compound	symmetry	system	functional	result
cubic Cu$_5$Pd$_5$B$_2$	F$\bar{4}$3m, no. 216	structure optimized with r2SCAN	GGA-PBEsol	ballistic conductance per area (across the (001) plane) 0.320 ×10¹⁵ S/m²; ballistic conductance per area (across the (110) plane) 0.339 ×10¹⁵ S/m²; ballistic conductance per area (across the (111) plane) 0.341 ×10¹⁵ S/m²
Nb2C	Pnma	r2SCAN structure, axes b < c < a	r²SCAN + SOC	ballistic conductance per area (across the (111) plane) 0.180 ×10¹⁵ S/m²
CaAu2Ge2	I4/mmm	r2SCAN structure	r2SCAN meta-GGA	ballistic conductance per area (across the (001) plane) 0.637 ×10¹⁵ S/m²; ballistic conductance per area (across the (100) plane) 0.471 ×10¹⁵ S/m²; ballistic conductance per area (across the (110) plane) 0.457 ×10¹⁵ S/m²; ballistic conductance per area (across the (101) plane) 0.496 ×10¹⁵ S/m²; ballistic conductance per area (across the (111) plane) 0.476 ×10¹⁵ S/m²
orthorhombic Au$_3$Hf	Pmmn, no. 59	r2SCAN-relaxed structure, a < c < b	r2SCAN meta-GGA	ballistic conductance per area (across the (111) plane) 0.513 ×10¹⁵ S/m²
tetragonal SnPd$_5$Si	P4/mmm, no. 123	structure optimized with r2SCAN	r²SCAN + SOC	ballistic conductance per area (across the (001) plane) 0.276 ×10¹⁵ S/m²; ballistic conductance per area (across the (100) plane) 0.241 ×10¹⁵ S/m²; ballistic conductance per area (across the (110) plane) 0.253 ×10¹⁵ S/m²; ballistic conductance per area (across the (101) plane) 0.250 ×10¹⁵ S/m²; ballistic conductance per area (across the (111) plane) 0.248 ×10¹⁵ S/m²
BaIrIn4	Pmma	r2SCAN structure, axes b < c < a	HSE06 hybrid DFT	ballistic conductance per area (across the (111) plane) 0.298 ×10¹⁵ S/m²
hexagonal Pt$_5$Ba	P6/mmm, no. 191	structure optimized with r2SCAN	HSE06 hybrid DFT	ballistic conductance per area (across the (0001) plane) 0.619 ×10¹⁵ S/m²; ballistic conductance per area (across the (10-10) plane) 0.425 ×10¹⁵ S/m²; ballistic conductance per area (across the (11-20) plane) 0.434 ×10¹⁵ S/m²; ballistic conductance per area (across the (10-11) plane) 0.592 ×10¹⁵ S/m²
B2 AgMg	-	structure optimized with r2SCAN	HSE06 hybrid DFT	ballistic conductance per area (across the (001) plane) 0.797 ×10¹⁵ S/m²; ballistic conductance per area (across the (110) plane) 0.802 ×10¹⁵ S/m²; ballistic conductance per area (across the (111) plane) 0.855 ×10¹⁵ S/m²